According to r2SCAN, Ba<sub>4</sub>PdZn (C2/c, no. 15) has an average volume of barium atoms by Bader partitioning of 44.0 Å^3, an average volume of palladium atoms by Bader partitioning of 46.0 Å^3 and an average volume of zinc atoms by Bader partitioning of 47.1 Å^3.